Calculated properties

r2SCAN molecular dynamics predicts that the recoil ejection of AlF from the surface of clean Al(100) surface after addition of 12.6 F/nm² (kick along the outward normal to the group AlF as a whole with ligands that it shared with its neighbours, which has 5 Al-F, 2 Al-Al and 1 F-Al bonds to the surface and whose Al lies 1.16 Å below the highest atom, 1.27 nm² cell at 0 K, one trajectory after a recoil of 13.35 eV) has a gain in potential energy (at 72.1 fs) of 6.18 eV, a gain in potential energy (at 87.09 fs) of 7.04 eV, a gain in potential energy (at 107.18 fs) of 8.97 eV and a gain in potential energy (at 141.3 fs) of 9.48 eV.

r2SCAN molecular dynamics gives the recoil ejection of Hf from the surface of hydroxylated monoclinic HfO2(001), with 7.6 bridging OH per nm², then modified (OH replaced by F: 5.7 per nm²) (kick along the outward normal to the Hf atom, which has 4 Hf-O and 2 Hf-F bonds to the surface and lies 1.16 Å below the highest atom, 1.06 nm² cell at 0 K, one trajectory after a recoil of 21.52 eV) (remark: may be off, as the trajectory didn't conserve energy well) a gain in potential energy (at 110.8 fs) of 12.41 eV, a gain in potential energy (at 136.04 fs) of 11.99 eV, a gain in potential energy (at 166 fs) of 12.45 eV, a gain in potential energy (at 191.5 fs) of 12.62 eV, a gain in potential energy (at 221.5 fs) of 13.79 eV and a gain in potential energy (at 253 fs) of 14.15 eV.